DFT results

When SbTaCl₈ (space group No. 3) is calculated with DFT (PBE), the hole eff. mass (directional harmonic avg.) is 1.828 m0.

We ran DFT (PBE) on SnSi₇C₈ (space group No. 8) (uniaxially strained by -3% along [001]) and found that its hole eff. mass (directional harmonic avg.) is 1.243 m0, its E(ε) − E(0) is 13.14 meV/atom and its σ_uniaxial (tensile > 0) is -12.54 GPa.

When SrCu₂TiSe₄ (space group No. 40) is calculated with DFT (PBEsol), the hole eff. mass (directional harmonic avg.) is 0.720 m0.

We ran DFT (PBE) on K₂MnPI (space group No. 46) (remark: not the ground state; doubtful) and found that its hole eff. mass (directional harmonic avg.) is 2.516 m0.